Calculations on ScGaN2 in R3m with PBEsol (remark: without LO-TO splitting) yield a highest optical phonon frequency at Γ of 688 cm^-1.
With rVV10, we obtain for monoclinic Zr₃S₃SeTe₂ in Cm (biaxially strained by -1.5% in the (001) plane) (remark: without LO-TO splitting) a highest optical phonon frequency at Γ of 325 cm^-1.
With PBEsol, we obtain for orthorhombic TaW₂ in Cmcm (in the TaNb₂ lattice) (remark: without LO-TO splitting) a highest optical phonon frequency at Γ of 181 cm^-1.
With PET-MAD-S 1.6 (machine-learned potential), we obtain for monoclinic Cd₂HfO₄ in C2/m (biaxially strained by +1.5% in the (001) plane) (remark: without LO-TO splitting) a highest optical phonon frequency at Γ of 684 cm^-1.
With SevenNet-l3i5 (machine-learned potential), we obtain for trigonal MgLaIr₂Ge₂ in P3̄m1 (remark: without LO-TO splitting) a highest optical phonon frequency at Γ of 244 cm^-1.
Calculations on B1 YN (uniaxial strain ε = -3% along [001]) with HSE06 (remark: without LO-TO splitting) yield a highest optical phonon frequency at Γ of 313 cm^-1.
Calculations on tetragonal GdNi₂B₂C in I4/mmm with r2SCAN (remark: without LO-TO splitting) yield a highest optical phonon frequency at Γ of 1265 cm^-1.
With HSE03, we obtain for hexagonal BaRh in P6₃/mmc (remark: without LO-TO splitting) a highest optical phonon frequency at Γ of 293 cm^-1.
Calculations on tetragonal RbSrSb in P4/nmm with r2SCAN (remark: without LO-TO splitting) yield a highest optical phonon frequency at Γ of 139 cm^-1.
Calculations on orthorhombic BaCaIrAgN in Imma (biaxially strained by -0.5% in the (001) plane) with HSE06 (remark: without LO-TO splitting) yield a highest optical phonon frequency at Γ of 856 cm^-1.
With WC, we obtain for Cs2AgRhH6 in P-3m1 (remark: without LO-TO splitting) a highest optical phonon frequency at Γ of 1818 cm^-1.
Calculations on AgMg2GaO4 in I-42m (+2.25% shear strain between [001] and [100]) with PET-OMAD-S (machine-learned potential) (remark: without LO-TO splitting) yield a highest optical phonon frequency at Γ of 624 cm^-1.